- monoclinic Sn8Ge3Si5 (space group Pm, #6), P substituting for Si (P_Si) (site 3 of 5), substituted fraction x = 1/10: LDA density of states N(E) averaged over approximately E_F ± 0.4 eV 0.145 states/eV per atom
- ZnGeH6 (space group R-3), Sb substituting for Zn, 1 in 4: PBEsol+SOC density of states N(E) averaged over approximately E_F ± 0.4 eV 0.126 states/eV per atom
- monoclinic Sc4PAsSb2 (space group P2/m, #10), neutral antisite As on the P sublattice (As_P), supercell size: 32 atoms: PBEsol density of states N(E) averaged over approximately E_F ± 0.4 eV 0.256 states/eV per atom
- Mg3TaIr4 (space group P4/mmm): OFR2 density of states N(E) averaged over approximately E_F ± 0.4 eV 0.249 states/eV per atom
- orthorhombic Sn3Ge5 (space group Pmm2, #25), Al substituting for Sn (Al_Sn) (site 1 of 3), substituted fraction x = 1/12: HSE06 density of states N(E) averaged over approximately E_F ± 0.4 eV 0.122 states/eV per atom
- rhombohedral BaPdAg2In4 (space group R-3m, #166), Cu substituting for Pd (Cu_Pd), substituted fraction x = 1/4: HSE06 density of states N(E) averaged over approximately E_F ± 0.4 eV 0.346 states/eV per atom
- cubic BaSrNiSbO6 (space group F-43m, #216): r2SCAN density of states N(E) averaged over approximately E_F ± 0.4 eV 0.167 states/eV per atom, shear modulus (VRH average) 97.80 GPa, aggregate Young's modulus Y (VRH) 243.7 GPa, Poisson's ratio from the Hill-averaged bulk and shear moduli 0.246, longitudinal wave speed c_L in a polycrystal 6.593 km/s, polycrystalline shear wave velocity 3.827 km/s
- hexagonal Ti4RuAlN2 (space group P-6m2, #187): r2SCAN density of states N(E) averaged over approximately E_F ± 0.4 eV 0.522 states/eV per atom
- cubic SrLaAuIn (space group F-43m, #216), neutral antisite La on the In sublattice (La_In), supercell size: 32 atoms: PBEsol density of states N(E) averaged over approximately E_F ± 0.4 eV 0.726 states/eV per atom
- TaPt3S4Se4 (space group P3m1), neutral Pt vacancy (site 1 of 3), 36-atom cell: r²SCAN+SOC density of states N(E) averaged over approximately E_F ± 0.4 eV 0.411 states/eV per atom
- Ag5In (space group R3m), Mg substituting for In, 1 in 4: r²SCAN+rVV10 (remark: doubtful) density of states N(E) averaged over approximately E_F ± 0.4 eV 0.256 states/eV per atom
- monoclinic FePd4CoPt3 (space group Cm, #8): PBEsol density of states N(E) averaged over approximately E_F ± 0.4 eV 1.103 states/eV per atom, spin polarization near the Fermi level -32.57 %, largest single-site spin moment (m_max) 3.189 Bohr magnetons, mixing enthalpy with respect to C2/m FePd4Pt4 and C2/m FePd4Co4 0.598 meV atom⁻¹